Calculated properties

Q: What does PET-OMAD-S (machine-learned potential) give for SrCaIrRh3 (R3m)?
A: The formation energy referenced to the R-3m phases of Ca2IrRh3 and Sr2IrRh3 is 8.946 meV/atom.